With RPBE, we obtain for carbon at the Σ7 twist grain boundary on the (0001) plane of hcp ruthenium (0.75 solutes per nm² of boundary) (remark: the same calculation in r2SCAN missed its lab check) a solute segregation energy from its most stable site in bulk Ru to the most favourable segregation site (negative for exothermic segregation) of -1.21 eV.